First-principles data

compound; symmetry; case; method; remark; change in work of separation per Si solute atom vs. the undoped crystal, without surface relaxation [eV]; critical stress σc for rigid cleavage, estimated at the r²SCAN peak-stress opening [GPa]; relative change in peak traction compared with the pure crystal, estimated at the r2SCAN peak opening [%]
Al2O3 (aluminum oxide); R-3c, #167; brittle cleavage along a (01-12) sheet of Si solutes occupying Al lattice sites, corundum-type structure, 2.05 Si per nm² or 1 per 2 primitive cells of the plane, neutral cell, cut between atomic planes 1.35 Å apart, with O outermost on both sides; PBEsol on rescaled r2SCAN geometries; not checked against measurements; -1.17; 37.9; -5.7